DFT-r2SCAN predicts that Ga3As2Sb (Cm) has a mean distance from the Ga site to its 4 nearest neighbours of 2.526 Å.